crystal  case  method  remark  principal ¹⁷⁷Hf hyperfine value (smallest in size) [MHz]  principal ¹⁷⁷Hf hyperfine value (middle in size) [MHz]  principal ¹⁷⁷Hf hyperfine value (largest in size) [MHz]
baddeleyite-type HfO2  lanthanum dopant on a hafnium site adjacent to a zirconium dopant on a hafnium site, charge +2, spin 3/2, about C1 symmetry, nucleus: Hf with 7 O at 2.00 to 2.30 Å, 7.45 Å from the atom with the most spin  HSE06 hybrid DFT  the isotropic part lacks core polarization  -7.12  -7.97  -8.72